Within r2SCAN, a two-dimensional (2D) nanosheet of Tl5InI6 (remark: doubtful: it includes the strain energy of another functional's geometry) is found to have an E_mix (reference: InI and TlI sheets of the same type) of 0.672 meV/atom.

Within PBE, a two-dimensional (2D) nanosheet of TlIn2I3 is found to have an E_mix (reference: InI and TlI sheets of the same type) of 0.592 meV/atom.